Computed values

In6Al2Sb3P3As2 (#8)
functional: HSE06 hybrid DFT
remark: doubtful: it includes the strain energy of another functional's geometry
ΔE_mix vs. Amm2 In3AlP3As and Amm2 In3AlSb3As: 47.02 meV per atom